First-principles data

GFN1-xTB (tight binding) predicts that Cu in Im-3m has a total energy with respect to the face-centered cubic phase of 20.75 meV/atom.
r²SCAN predicts that hcp Au in P63/mmc (started as hcp) (remark: doubtful) has a total energy with respect to the face-centered cubic phase of 2.49 meV/atom.
r²SCAN predicts that hcp Pb (initial structure: C2/m) (remark: doubtful) has a total energy with respect to the face-centered cubic phase of 9.36 meV/atom.